Simulation summary

| Compound | Symmetry | System | Theory | WF [eV] |
|---|---|---|---|---|
| PtV2Te6 | C2/m, monoclinic | sheet, 2L | HLE17 | 6.35 |